rhombohedral In₄BAs₄Sb (space group R3m) by DFT (PBEsol) => computed bandgap 0.00 eV
monoclinic CsKWO₂F₄ (space group Cm), +1.5% (001) biaxial strain by RS-DDH => computed bandgap 6.90 eV
tetragonal SrNiSnN (space group P4/nmm) by hybrid DFT (HSE06) => computed bandgap 0.00 eV
Ca3Cd2Cu2As4 (space group P-3m1), -0.75% biaxial strain in the (11-20) plane by DFT (PBEsol) => computed bandgap 0.20 eV
rhombohedral CoIr₃Sb₄S₄ (space group R3) by hybrid DFT (HSE06) => computed bandgap 1.86 eV
tetragonal ordered Ta₀.₇₅Nb₀.₂₅Pd (space group I4/mmm) by hybrid DFT (HSE06) => computed bandgap 0.00 eV
rhombohedral CaAl₂Sb₂ (space group R3̄m), in the CaAl₂As₂ lattice by DFT (r2SCAN) (remark: doubtful: the gap is so narrow that the bands may be crossed or inverted) => computed bandgap 0.07 eV
orthorhombic PtTe₅ (space group Cmmm), at p = 3 GPa by r²SCAN+rVV10 => computed bandgap 0.00 eV
orthorhombic GaB₄N₄Sb (space group Imm2) by hybrid DFT (HSE06) => computed bandgap 0.00 eV
orthorhombic LaBiGa₂O₆ (space group Imm2), in the LaBiAl₂O₆ lattice by SCAN => computed bandgap 3.23 eV
cubic BaSrNb₂O₆ (space group Fm3̄m), at p = 7.5 GPa by DFT (r2SCAN) => computed bandgap 0.00 eV
α-SrSiO3 (space group C2/c), +0.8% biaxial strain in the (100) plane by r²SCAN50 => computed bandgap 9.60 eV